Simulation summary

compound  system  functional  remark  ΔG‡ at 25 °C (maximum rise in G from the reactants or any prior minimum) [kJ/mol]
the aqueous cleavage of the Si-Si bond of SiH2(SiH3)-SiH3 (a cluster model of silicon) by HF2⁻  4 further explicit waters, etchant at 1 mol/L, an alternative to the lowest path found, direct path with no adduct  LC-ωPBE-D3(BJ)/SMD//B3LYP-D4  this method missed its lab check  120.3